Computed values

crystal & functional & remark & result \\
\hline
I-42d CuAlS2(101) covered by F-43m ZnSe(110) & r²SCAN+rVV10 & - & work of interfacial separation 0.665 J/m^2; shortest interfacial contact distance 2.37 angstrom; dipole potential step across the interface -0.601 eV \\
P6_3/mmc Mg(10-10) covered by Pbcn W2C(010) & r²SCAN+rVV10 & - & work of interfacial separation 3.24 J/m^2; shortest interfacial contact distance 2.09 angstrom \\
R-3c Al2O3(0001) covered by R-3m LiCoO2(0001) & r²SCAN+rVV10 & - & work of interfacial separation 2.68 J/m^2; shortest interfacial contact distance 1.91 angstrom; dipole potential step across the interface -3.76 eV \\
P6_322 Ni3N(11-21) covered by I4/mmm Y2BiO2(101), coincidence cell 4 & r²SCAN+rVV10 & - & work of interfacial separation 1.62 J/m^2; shortest interfacial contact distance 2.02 angstrom; contact potential Vc -1.23 eV \\
P3_121 BeF2(10-10) covered by Fm-3m Au(111) & r²SCAN+rVV10 & this method failed a lab check: work of separation & work of interfacial separation 0.328 J/m^2 \\
Pm-3m CoAl(100) on Fm-3m HfN(100) & r²SCAN+rVV10 & - & work of interfacial separation 4.10 J/m^2; shortest interfacial contact distance 1.99 angstrom; contact potential Vc 2.08 eV \\
I-42d CuGaSe2(110) on P-4m2 Si3Ge(112) [diamond structure (110)] & r²SCAN+rVV10 & - & work of interfacial separation 1.93 J/m^2; shortest interfacial contact distance 2.24 angstrom; dipole potential step across the interface -0.213 eV \\
Fm-3m Au(100) covered by P4/mmm MnPt(001) & r²SCAN+rVV10 & - & work of interfacial separation 3.84 J/m^2; shortest interfacial contact distance 2.77 angstrom; contact potential Vc -0.900 eV \\